Calculated properties

Task: estimate the DFT-r2SCAN result for BCuIr (space group #43).
Answer: ρ_calc 12.62 g/cc, energy above the convex hull of competing phases -40 meV per atom, energy of cohesion 5.95 eV atom⁻¹ and N(E_F) 0.16 per eV per atom

Task: estimate the DFT-r2SCAN result for HfN4W2 (space group #58).
Answer: ρ_calc 12.65 g/cc, energy above the convex hull of competing phases -112 meV per atom, energy of cohesion 7.02 eV atom⁻¹ and N(E_F) 0.02 per eV per atom

Task: estimate the vdW-DF3-opt2 result for IrSiTe3 (space group R-3).
Answer: ρ_calc 7.66 g/cc

Q: What does DFT-r2SCAN give for GaMn2Ni4Si (space group #166)?
A: The ρ_calc is 7.88 g/cc, the energy above the convex hull of competing phases is 36 meV per atom, the energy of cohesion is 4.48 eV atom⁻¹ and the N(E_F) is 0.55 per eV per atom.

Q: What does r2SCAN+U+rVV10 give for Cl3NiTl (space group #194)?
A: The ρ_calc is 5.28 g/cc and the energy above the convex hull of competing phases is -13 meV per atom.

Q: What does DFT-r2SCAN give for CeNaSe2 (space group #166)?
A: The ρ_calc is 4.77 g/cc, the energy above the convex hull of competing phases is -83 meV per atom and the energy of cohesion is 4.50 eV atom⁻¹.

Experiment gives LiBF4 (P3121) a density of 1.967 g/cm³.
Task: estimate the r2SCAN+rVV10 result for lithium tetrafluoroborate (LiBF4) (space group #111).
Answer: ρ_calc 2.36 g/cc, energy above the convex hull of competing phases 55 meV per atom and energy of cohesion 5.06 eV atom⁻¹

Q: What does DFT-r2SCAN give for B2TiW (space group #38)?
A: The ρ_calc is 10.27 g/cc, the energy above the convex hull of competing phases is 11 meV per atom, the energy of cohesion is 7.08 eV atom⁻¹ and the N(E_F) is 0.18 per eV per atom.